r²SCAN+rVV10//rev-vdW-DF2 gives the cleavage of adsorbed SiCl$_2$N(C(CH$_3$)(NCH$_3$))(CH$_3$) into surface-bound N,N'-dimethylacetamidinate and SiCl$_2$ on the silicon-terminated (011) face of IrSi (axes chosen so that b < a < c) (Me-amd: N,N'-dimethylacetamidinate) (remark: not checked against measurements) a Δ$_r$E for separately adsorbed species of -0.28 eV.